At the EAM (force field) level, CoCu5 [P-3m1] (remark: without LO-TO splitting) shows an ω$_{max}$(Γ) of 288 cm-1.

At the DFT (PBE) level, W2ZrC3 [P-3m1] (on the lattice of Hf2ZrC3) shows a nearest-neighbor distance averaged over all atoms of 2.305 angstrom and an average nearest-neighbor distance at the 6-coordinate W site of 2.293 angstrom.